DFT results

At the DFT-PBEsol level, the Y(In) defect in c-In2O3 (In position of site symmetry C2, defect charge +2) shows an on-site force constant of Y (softest direction) of 15.0 eV/Å², an on-site force constant of Y (intermediate direction) of 19.3 eV/Å² and an on-site force constant of Y (stiffest direction) of 23.7 eV/Å².